r²SCAN predicts that an O atom (bonded to 3 In; 2.66 Å from the defect) at an O vacancy holding one H (charge -1; as H on metal; the missing O was bonded to 3 In; nearest metals In at 1.6 Å, In at 1.9 Å, In at 2.1 Å, Zn at 3.0 Å and Zn at 3.3 Å) in a-InGaZnO4 at a low density of 4.75 g/cm³ (remark: not checked against measurements; a learned potential made the glass; it may ionize in a larger cell; metals trap two of the electrons, and in HSE06 such forms are almost never as stable as charge +1; without the cell's charged background, about 0.2 eV higher per unit of positive charge; with the core hole its sign may differ) has an initial-state chemical shift of the O 1s binding energy from its mean in the defect-free film of -0.76 eV and an initial-state contribution to the O 1s binding energy shift, referenced to the same atom with no defect present of -0.18 eV. r²SCAN predicts that an O atom (bonded to 1 In and 2 Zn; 3.81 Å from the defect) at an O vacancy holding one H (charge +1; as H on metal; the missing O was bonded to 2 In and 2 Zn; nearest metals Zn at 1.8 Å, Zn at 1.9 Å, In at 2.0 Å, In at 2.6 Å and In at 3.7 Å) in amorphous In-Ga-Zn-O (In:Ga:Zn = 4:2:3) (remark: not checked against measurements; a learned potential made the glass; without the cell's charged background, about 0.2 eV higher per unit of positive charge; with the core hole its sign may differ) has an initial-state chemical shift of the O 1s binding energy from its mean in the defect-free film of 0.14 eV and an initial-state contribution to the O 1s binding energy shift, referenced to the same atom with no defect present of 0.00 eV.